When Al6OsReU4 [P-3m1] is calculated with rVV10 (remark: doubtful: the cell and its end members may not have kept one structure), the energy relative to the composition-weighted average of U2OsAl3 and U2ReAl3 in their P63/mmc forms is 0.516 meV/atom.